DFT results

zinc-blende SiGe (1 1 0), H-terminated 3.9 Å slab by DFT-PBEsol → distance between the film's outermost nuclei other than H 1.922 Å, shortest distance between two atoms other than H 2.385 Å
SnGe (space group P3m1), (11-20) surface, 8.6 Å film, hydrogen-capped by DFT-PBEsol → distance between the film's outermost nuclei other than H 6.866 Å, shortest distance between two atoms other than H 2.446 Å
diamond cubic Si (space group Fd-3m), (110) surface, 7.7 Å film, hydrogen-capped by DFT-PBEsol → distance between the film's outermost nuclei other than H 5.735 Å, shortest distance between two atoms other than H 2.345 Å
hexagonal-diamond germanium (112̄0), H-terminated 8.0 Å slab by DFT-r2SCAN → distance between the film's outermost nuclei other than H 5.917 Å, shortest distance between two atoms other than H 2.432 Å